- reaction Ir(EtCp)(cod)* → Ir(cod)* + (EtCp)* on Ir(100), cod: 1,5-cyclooctadiene: harmonic transition-state theory on optB88-vdW//rev-vdW-DF2 (remark: the same calculation in rev-vdW-DF2 missed its lab check on barriers; DFT didn't follow the whole path) log10 of the forward rate constant in s⁻¹ (200 °C) 10.8, log10 of the forward rate constant in s⁻¹ (300 °C) 11.1, log10 of the forward rate constant in s⁻¹ (400 °C) 11.4, log10 of the backward rate constant in s⁻¹ (300 °C, per site at unit coverages) -23.4, log10 of the reaction probability per collision from the gas (300 °C) 0.0
- reaction ZrCp2Cl* → ZrCp2* + Cl* on Al-terminated D023-ZrAl3(110): harmonic transition-state theory on optB88-vdW//rev-vdW-DF2 (remark: the same calculation in rev-vdW-DF2 missed its lab check on barriers; the barrier may be far too high, as the path may not begin at the reactant's lowest pose) log10 of the forward rate constant in s⁻¹ (200 °C) 3.1, log10 of the forward rate constant in s⁻¹ (300 °C) 4.7, log10 of the forward rate constant in s⁻¹ (400 °C) 5.9, log10 of the backward rate constant in s⁻¹ (300 °C, per site at unit coverages) 6.2
- reaction MoO2(acac)2* → MoO(acac)2* + O* on Mo(110) precovered with 1.1 acac per nm², 1.75 nm² cell, acac: acetylacetonate: harmonic transition-state theory on rev-vdW-DF2 (remark: this method missed its lab check on clean surfaces' barriers; the program warned about an electronic state; the saddle has no imaginary mode on a rigid slab; the search may have missed a lower arrangement of the layer; may be too fast, as any rise to the separated fragments isn't counted) log10 of the forward rate constant in s⁻¹ (200 °C) 8.4, log10 of the forward rate constant in s⁻¹ (300 °C) 9.2, log10 of the forward rate constant in s⁻¹ (400 °C) 9.7
- reaction Mo((CH3)3CN)2(N(CH3)2)2* → Mo((CH3)3CN)2(CH3NCH2)(N(CH3)2)* + H* on Si-terminated tetragonal MoSi2(112) precovered with 4.8 Cl per nm², 1.65 nm² cell: harmonic transition-state theory on rev-vdW-DF2 (remark: this method missed its lab check on clean surfaces' barriers; the surface itself rearranges; the layer rearranges into a higher form than its reference, and a lower one may exist; may be too fast, as any rise to the separated fragments isn't counted) log10 of the forward rate constant in s⁻¹ (200 °C) -4.4, log10 of the forward rate constant in s⁻¹ (300 °C) -1.8, log10 of the forward rate constant in s⁻¹ (400 °C) 0.1
- reaction Ru(Me-amd)2(CO)2* → Ru(Me-amd)(CO)2* + Me-amd* on Al-terminated RuAl(100) precovered with 1.9 CH3CH(CH2)CH3 per nm², 1.61 nm² cell, Me-amd: N,N'-dimethylacetamidinate: harmonic transition-state theory on r2SCAN+rVV10//rev-vdW-DF2 (remark: the same calculation in rev-vdW-DF2 missed its lab check on clean surfaces' barriers; the barrier may be far too high, as the path may not begin at the reactant's lowest pose; DFT didn't follow the whole path; may be too fast, as any rise to the separated fragments isn't counted) log10 of the forward rate constant in s⁻¹ (200 °C) 2.4, log10 of the forward rate constant in s⁻¹ (300 °C) 4.1, log10 of the forward rate constant in s⁻¹ (400 °C) 5.3, log10 of the reaction probability per collision from the gas (300 °C, if the layer doesn't block it) 0.0
- reaction of adsorbed cyclo[CCH2CH2CHCHCH2CHCH] with adsorbed O to adsorbed cyclo[CCH2CH2CHCCH2CHCH] and OH on Rh(100): harmonic transition-state theory on RPBE//rev-vdW-DF2 log10 of the forward rate constant in s⁻¹ (200 °C, per site at unit coverages) 0.9, log10 of the forward rate constant in s⁻¹ (300 °C, per site at unit coverages) 3.0, log10 of the forward rate constant in s⁻¹ (400 °C, per site at unit coverages) 4.5, log10 of the backward rate constant in s⁻¹ (300 °C, per site at unit coverages) 0.5
- the reaction SiFI3* → SiFI2* + I* on Co/Si-terminated CoSi2(110): harmonic transition-state theory on rev-vdW-DF2 (remark: this method missed its lab check on barriers) log10 of the forward rate constant in s⁻¹ (200 °C) 11.9, log10 of the forward rate constant in s⁻¹ (300 °C) 12.1, log10 of the forward rate constant in s⁻¹ (400 °C) 12.3, log10 of the backward rate constant in s⁻¹ (300 °C, per site at unit coverages) -1.4, log10 of the reaction probability per collision from the gas (300 °C) 0.0
- decomposition of CH3CHCH3* into CH3CCH3* and H* over Ni/Si-terminated NiSi(010) (lattice constants ordered b < a < c): harmonic transition-state theory on optB88-vdW//rev-vdW-DF2 (remark: the same calculation in rev-vdW-DF2 missed its lab check on barriers) log10 of the forward rate constant in s⁻¹ (200 °C) 2.6, log10 of the forward rate constant in s⁻¹ (300 °C) 4.4, log10 of the forward rate constant in s⁻¹ (400 °C) 5.8, log10 of the backward rate constant in s⁻¹ (300 °C, per site at unit coverages) 4.1
- reaction Hf(N(CH3)2)2CpN* → Hf(N(CH3)2)CpN* + N(CH3)2* on Hf/N-terminated HfN(100): harmonic transition-state theory on r2SCAN+rVV10//rev-vdW-DF2 (remark: the same calculation in rev-vdW-DF2 missed its lab check on barriers) log10 of the forward rate constant in s⁻¹ (200 °C) 9.7, log10 of the forward rate constant in s⁻¹ (300 °C) 10.3, log10 of the forward rate constant in s⁻¹ (400 °C) 10.7, log10 of the backward rate constant in s⁻¹ (300 °C, per site at unit coverages) 5.6
- reaction Al(dmap)(CH3)* → Al(dmap)* + CH3* on Al/Cu-terminated η2-CuAl(001) (axes b < c < a), dmap: 1-dimethylamino-2-propoxide: harmonic transition-state theory on r2SCAN+rVV10//rev-vdW-DF2 (remark: the same calculation in rev-vdW-DF2 missed its lab check on barriers; the barrier may be too low, as DFT didn't follow the whole path) log10 of the forward rate constant in s⁻¹ (200 °C) 4.0, log10 of the forward rate constant in s⁻¹ (300 °C) 5.6, log10 of the forward rate constant in s⁻¹ (400 °C) 6.7, log10 of the backward rate constant in s⁻¹ (300 °C, per site at unit coverages) 4.4
- reaction CH3OH* → CH3* + OH* on Ru(0001) precovered with 5.9 CH3 per nm², 1.02 nm² cell: harmonic transition-state theory on rev-vdW-DF2 (remark: this method missed its lab check on clean surfaces' barriers) log10 of the forward rate constant in s⁻¹ (200 °C) -2.3, log10 of the forward rate constant in s⁻¹ (300 °C) 0.5, log10 of the forward rate constant in s⁻¹ (400 °C) 2.6, log10 of the backward rate constant in s⁻¹ (300 °C, per site at unit coverages) -6.3, log10 of the reaction probability per collision from the gas (300 °C, if the layer doesn't block it) -12.3
- the reaction AlH3(N(CH3)3)* → AlH2(N(CH3)3)* + H* on Al-terminated θ-CuAl2(001) precovered with 6.2 I per nm², 1.46 nm² cell: harmonic transition-state theory on rev-vdW-DF2 (remark: this method missed its lab check on clean surfaces' barriers; the layer rearranges into a higher form than its reference, and a lower one may exist; may be too fast, as any rise to the separated fragments isn't counted) log10 of the forward rate constant in s⁻¹ (200 °C) 7.3, log10 of the forward rate constant in s⁻¹ (300 °C) 8.3, log10 of the forward rate constant in s⁻¹ (400 °C) 9.0
- SiCl2F* dissociation to SiClF* and Cl* on C54-phase TiSi2(131) with mixed Si/Ti termination (indexed with a < b < c): harmonic transition-state theory on rev-vdW-DF2 (remark: this method missed its lab check on barriers) log10 of the forward rate constant in s⁻¹ (200 °C) 12.1, log10 of the forward rate constant in s⁻¹ (300 °C) 12.2, log10 of the forward rate constant in s⁻¹ (400 °C) 12.3, log10 of the backward rate constant in s⁻¹ (300 °C, per site at unit coverages) 5.7
- CH3C(CH2)NH2_ads → CH2C(CH2)NH2_ads + H_ads on aluminum-terminated NiAl(100): harmonic transition-state theory on r2SCAN+rVV10//rev-vdW-DF2 (remark: the same calculation in rev-vdW-DF2 missed its lab check on barriers; a much lower path may exist) log10 of the forward rate constant in s⁻¹ (200 °C) -0.4, log10 of the forward rate constant in s⁻¹ (300 °C) 2.0, log10 of the forward rate constant in s⁻¹ (400 °C) 3.7, log10 of the backward rate constant in s⁻¹ (300 °C, per site at unit coverages) 2.0, log10 of the reaction probability per collision from the gas (300 °C) 0.0